{"formula": "one Ta adatom on the Au(111) surface biaxially compressed by 1.5%", "xc": "r2SCAN+rVV10", "remark": "the adatom is metastable, as it's lower once it enters or rearranges the surface", "energy change on exchange with a top-layer atom [eV]": -3.035}
{"formula": "single aluminum atom on the (100) face of iron", "xc": "RPBE", "energy change on exchange with a top-layer atom [eV]": -0.269}
{"formula": "single adatom of Co on Mo(110) with one quarter of its top-layer sites taken by Pt", "xc": "r2SCAN+rVV10", "remark": "functionals disagree on its spin; the added element's arrangement is assumed", "energy change on exchange with a top-layer atom [eV]": -0.392}
{"formula": "a single Ru adatom on Ta(110) with Pb in a quarter of its top layer", "xc": "r2SCAN+rVV10", "remark": "the added element's arrangement is assumed", "energy change on exchange with a top-layer atom [eV]": -1.415}
{"formula": "single zinc atom on the (110) face of aluminum", "xc": "r2SCAN+rVV10", "energy change on exchange with a top-layer atom [eV]": -0.049}